Simulation summary

Al6GaIn4N12Y in #1
functional: r2SCAN
remark: doubtful: it includes the strain energy of another functional's geometry
mixing energy relative to In2GaAl3N6 and In2YAl3N6 in the Cm structure: -0.423 meV atom⁻¹